Simulation summary

Li$_2$CaOSe (space group P4/mmm, No. 123) by GGA-PBEsol -> hole mass (harmonic mean over directions) 0.648 m_e, shear modulus (Hill average) 47.07 GPa, Young's modulus (Hill average) 113.6 GPa, elastic constant C11 112.4 GPa, elastic constant C12 52.86 GPa
CsRbInBr$_5$ (space group Pmmm, No. 47) by r²SCAN (remark: doubtful) -> hole mass (harmonic mean over directions) 1.212 m_e